With r²SCAN+rVV10, we obtain for P31c Ge3N4(10-10) on I-42d CuGaSe2(101) an ideal work of separation of 1.02 J/m2, a minimum distance across the interface d_min of 1.88 Å and an interface dipole potential of -0.0240 eV.
Calculations on a film of lithium (100) [Im-3m] on ScNi2 (100) [Fd-3m] with r²SCAN+rVV10 yield an ideal work of separation of 2.13 J/m2, a minimum distance across the interface d_min of 2.58 Å and a contact potential difference Φ(Li) − Φ(ScNi2) of -1.27 eV.
With r²SCAN+rVV10, we obtain for a film of germanium selenide (001) [Pnma] on ScPdSb (110) [F-43m], lattice match 2 an ideal work of separation of 0.832 J/m2, a minimum distance across the interface d_min of 2.34 Å and an interface dipole potential of 0.0258 eV.
With r²SCAN+rVV10, we obtain for F-43m ZnTe(100) on Pm-3m BaZrO3(100), fit 2 an ideal work of separation of 1.03 J/m2, a minimum distance across the interface d_min of 1.93 Å and an interface dipole potential of 1.06 eV.